DFT results

Al2GeO4F2 in Pnma, Cl on O's site, site 4c at 0.03 0.25 0.28; r²SCAN with HSE06 band edges; ZPL energy for hole capture by the 0 charge state: 4.63 eV; Franck–Condon relaxation energy on hole trapping by the 0 charge state: 2.02 eV; mean phonon energy of the q → q + 1 hole-capture transition with q = 0: 54 meV; Huang–Rhys factor (lower bound) for hole capture in the 0 charge state: 37.7; classical barrier for nonradiative hole capture in charge state 0: 0.85 eV; Eem (radiative h⁺ capture, initial charge 0): 2.61 eV
calcium yttrium selenide (Ca3YSe4) in Cmmm, (110) surface plane, outermost layer half a layer of Ca, subsurface 2 Se; r²SCAN+rVV10; change in distance of the outermost Ca atoms from the slab midplane on relaxation: -0.18 Å
calcium platinum phosphide (CaPt3P) in P4/nmm, (201) surface plane, outermost layer P, subsurface Pt; DFT (r2SCAN); surface energy per unit area: 1.0 J/m^2
rutile germanium dioxide in P4_2/mnm, O monovacancy adjacent to the H interstitial; hybrid DFT (HSE06) (remark: shallow levels aren't counted); q_max (most positive stable charge): 3 e
AgInTeSe in Cc, H interstitial; hybrid DFT (HSE06); (1+/0) level relative to the valence band maximum: 0.91 eV; (1+/0) level's depth below the conduction band minimum: 0.01 eV
silver tantalum sulfide (Ag3TaS4) in P-43m, Ag self-interstitial, in the growth limit that most favours this defect; r²SCAN+rVV10 with HSE06 band edges (remark: further charges may be stable); formation energy (charge +1, Fermi level at VBM): -0.20 eV; formation energy (charge 0, Fermi level at VBM): 1.63 eV
Cu2ZnSi0.375Sn0.625S4 in Pmn2_1, random solid solution; DFT (r2SCAN); atomic volume: 19 Å^3/atom
B1 lead sulfide, Pb self-interstitial; DD-RSH-CAM (remark: further charges may be stable); (2+/1+) level relative to the valence band maximum: 0.57 eV; (2+/1+) level's depth below the conduction band minimum: 0.00 eV; (1+/0) level relative to the valence band maximum: 0.57 eV; (1+/0) level's depth below the conduction band minimum: 0.00 eV